{"compound": "monolayer of NbOI2-type NbOClI (Cl and I on alternate bridges, with the metals paired across Cl)", "system": "transition state of coherent polarization reversal at fixed lattice", "method": "r²SCAN+rVV10", "remark": "not checked against measurements", "minimum Nb–O distance for 6-fold coordinated Nb [Å]": 1.84, "largest Nb-O separation within the 6-atom coordination shell of Nb [Å]": 2.04, "d_Nb–Cl for Nb with CN = 6 [Å]": 2.45, "d_Nb–I for Nb with CN = 6 [Å]": 2.88}